Computed values

S<sub>2</sub>Sn (space group Pa-3, no. 205) by DFT-PBE (remark: doubtful) => polycrystalline shear modulus in the Voigt-Reuss-Hill approximation 21.01 GPa, polycrystalline Young's modulus (Hill) 57.42 GPa, C<sub>11</sub> 89.20 GPa, C<sub>12</sub> 63.16 GPa, C<sub>44</sub> 28.94 GPa, Poisson's ratio from the Hill-averaged bulk and shear moduli 0.367
AuPdSn<sub>8</sub> (space group C222, no. 21), +2% biaxial strain in the (001) plane by DFT-r2SCAN (remark: doubtful: the k-mesh, or the interpolation on it, may be too coarse) => average DOS within approximately ±0.2 eV of the Fermi level 0.420 states/eV per atom
HgS (space group P6<sub>3</sub>mc, no. 186), started as P63mc (form 2) by DFT-PBEsol => E<sub>form</sub> -0.17 eV atom⁻¹; vs lab value: HgS (P3121): formation enthalpy = -58.2 kJ/mol (298 K, red form)
CrN<sub>6</sub>NbSi<sub>4</sub> (space group P-3m1, no. 164) by LAK => net magnetic moment μ 0.38 Bohr magnetons per atom
As<sub>2</sub>Mo<sub>2</sub>O (space group R-3m, no. 166), +3% uniaxial strain along [0001] by DFT-PBEsol => average DOS within approximately ±0.2 eV of the Fermi level 0.745 states/eV per atom, E(ε) − E(0) 8.883 meV atom⁻¹, tension-positive uniaxial stress 4.612 GPa
CdHg<sub>2</sub>SeTe<sub>2</sub> (space group I-4m2, no. 119) by SevenNet-l3i5 (machine-learned potential) => E<sub>form</sub> -0.28 eV atom⁻¹
Pb3CdSeTe3 (space group Pmmm), -3.6% uniaxial strain along [010], other dimensions held by DFT-PBEsol => lowest zone-center optical phonon frequency (negative if imaginary) 18.32 cm⁻¹
Ag<sub>2</sub>AlCo (space group P3m1, no. 156), at 15 GPa by MACE-MPA-0 (machine-learned potential) => average volume per atom 13.9 Å3/atom
H<sub>2</sub>NbO<sub>6</sub>Ta (space group R-3, no. 148) by DFT-PBEsol (remark: without LO-TO splitting) => highest phonon wavenumber at q = 0 (without LO–TO splitting) 1247 cm⁻¹
BiO<sub>2</sub>RhS (space group P4mm, no. 99) by MACE-MPA-0 (machine-learned potential) => average volume per atom 16.5 Å3/atom
NbTa (space group P4/mmm, no. 123) by AM05 => average volume per atom 18.0 Å3/atom
AlN<sub>4</sub>Sc<sub>3</sub> (space group I4/mmm, no. 139), +1% biaxial strain in the (001) plane by DFT-r2SCAN (remark: without LO-TO splitting) => highest phonon wavenumber at q = 0 (without LO–TO splitting) 629 cm⁻¹
Cd<sub>6</sub>Se<sub>5</sub>Te (space group Cm, no. 8), -1.6% biaxial strain in the (100) plane by bond-order (force field) => E(ε) − E(0) 3.569 meV atom⁻¹, direction-averaged in-plane stress σ<sub>ip</sub> (positive for tension) -1.293 GPa
O<sub>4</sub>TaY (space group P2<sub>1</sub>, no. 4) by DFT-PBE => m<sub>h</sub>* (harmonic average over directions) 1.797 m₀
PbZnZr2O6 (space group P4/mmm) by DFT-PBEsol => mass per unit volume 6.601 g/cm3, average nearest-neighbor distance ⟨d<sub>NN</sub>⟩ 2.223 Å, cell parameter a 5.811 Å, unit cell dimension c 4.105 Å, mean Zn-site bond distance (CN = 12) 2.897 Å
TiHfC2 (space group P63mc) by DFT-PBE => calculated E<sub>gap</sub> 0.00 eV